Computed values

Calculations on interstitial Si in α-quartz SiO$_{2}$ (charge +1, spin 1/2, about C1 symmetry, nucleus: O with 2 Si at 1.61 to 1.63 Å, 1.61 Å from the atom with the most spin) with HSE06 (remark: the state is in doubt) yield a principal ¹⁷O hyperfine value (smallest in size) of 5.84 MHz, a principal ¹⁷O hyperfine value (middle in size) of 7.24 MHz, a principal ¹⁷O hyperfine value (largest in size) of -29.3 MHz and a core-polarization part of the isotropic ¹⁷O hyperfine coupling of 9.39 MHz.